Simulation summary

## ordered Pd3Sb0.0625P0.9375 (space group Cm, no. 8), no spin
r²SCAN results
density: 9.96 g/cm³
cohesive energy: 4.40 eV/atom
states at Fermi level: 0.32 per eV per atom